DFT results

amorphous InGaZnO4 (cooled at 3 K/ps), Zn atom (bonded to 4 O; 3.43 Å from the defect) at an O vacancy (charge +2; the missing O was bonded to 2 In and 1 Ga; nearest metals In at 2.5 Å, In at 2.6 Å, Ga at 2.6 Å, Ga at 3.2 Å and Zn at 3.2 Å) by DFT-r2SCAN (remark: not checked against measurements; a learned potential made the glass; without the cell's charged background, about 0.2 eV higher per unit of positive charge; with the core hole its sign may differ) → initial-state Zn 1s binding-energy shift (relative to its element's mean in the defect-free film) -0.08 eV, initial-state Zn 1s binding-energy shift (relative to the same atom without the defect) -0.04 eV